Calculated properties

Formula & Symmetry & System & Theory & Remark & ΔEf [eV] \\
\hline
TiNb2 & I4/mmm, no. 139 & neutral Ti vacancy, Nb-rich environment, 27 atoms per supercell & r2SCAN meta-GGA & - & 2.3 \\
La2Pd4InGe3 & P-4m2 & neutral Pd-on-Ge antisite (4-fold site), 30-atom cell, from the pure elements & r²SCAN+SOC & doubtful: it includes the strain energy of another functional's geometry & 0.3 \\